At the HSE06 level, orthorhombic NbMoAgAl$_{5}$ (Pmm2, orthorhombic) shows a computed E$_{gap}$ of 0.0 eV.

According to PBEsol, PbSn2ZnTe4 (P4mm) (at 2 GPa) has a computed E$_{gap}$ of 0.0 eV.